When Tl2Re3Se6 [C2/c] is calculated with r²SCAN+rVV10, the modulus of rigidity (G) is 21 GPa and the Young's modulus of elasticity is 54 GPa.

When Cd8Te7Se [F-43m] is calculated with r²SCAN+rVV10, the modulus of rigidity (G) is 14 GPa and the Young's modulus of elasticity is 37 GPa.

We ran r²SCAN+U on CuMnVO4 [Cmcm] and found that its modulus of rigidity (G) is 42 GPa and its Young's modulus of elasticity is 114 GPa.

We ran r²SCAN+rVV10 on Ba3GaN3 [P63/m] and found that its modulus of rigidity (G) is 25 GPa and its Young's modulus of elasticity is 64 GPa.